According to DFT-PBEsol, TaRu3Al2 (No. 123) (remark: without LO-TO splitting) has a top zone-centre optical mode of 382 cm-1.
At the DFT-r2SCAN level, InAl2P3 (No. 156) (biaxially strained by +0.5% in the (0001) plane) shows a strain energy Es of 0.604 meV atom⁻¹ and a mean in-plane stress σ∥ (positive = tensile) of 0.888 GPa.
At the DFT-HSE06 level, ordered Sc0.25Ga0.25Al0.5N (No. 6) (biaxially strained by -0.5% in the (100) plane) shows a calculated smallest direct gap of 4.482 eV.
According to DFT-r2SCAN, Al3B2P3N2 (No. 160) has an electronic density of states near the Fermi level (within about 0.2 eV) of 0.092 states/eV per atom.